First-principles data

According to PET-OMAD-S (machine-learned potential), lead substituting for gallium (PbGa) in InGaPAs (No. 115) (+1.5% biaxial strain in the (001) plane (indexed on the ordered cell), 1 in 8) has a ΔE_sub of 1.37 eV.
According to GGA-PBE, Ag substituting for Zn in Sr2ZnN2 (I4/mmm) (1 in 5) (remark: doubtful: it includes the strain energy of another functional's geometry) has a ΔE_sub of 1.40 eV.
At the GGA-PBEsol level, phosphorus substituting for nitrogen (PN) in rock-salt hafnium nitride (No. 225) (1 out of 16) shows a ΔE_sub of 3.69 eV.
At the r2SCAN+D3(BJ) level, bismuth substituting for tellurium (BiTe) in ordered MoS1.5Te0.5 (No. 156) (1 out of 4) shows a ΔE_sub of 1.30 eV.
According to LDA, selenium substituting for bromine (SeBr) in Ru2PS2Br (No. 4) (1 out of 4) has a ΔE_sub of 0.00 eV.
According to GGA-PBEsol, copper substituting for aluminum (CuAl) (site 2 of 3) in ordered Nb0.5Ta0.5Al3 (No. 65) (1 out of 24) has a ΔE_sub of 0.50 eV.
At the PBE+D3(BJ) level, antimony substituting for tin (SbSn) in SnPtS2Se2 (No. 156) (1 out of 4) shows a ΔE_sub of 0.84 eV.
According to GGA-PBE, cadmium substituting for antimony (CdSb) (next to 1 Se and 5 Te) in a sheet of Bi2Sb2SeTe5 (1 out of 4) (remark: doubtful: it includes the strain energy of another functional's geometry) has a ΔE_sub of 0.28 eV.